Calculated properties

[HSE06 hybrid DFT] AlGaNb2O8 (Cm), -0.5% uniaxial strain along [001]: theoretical minimum vertical band gap = 5.366 eV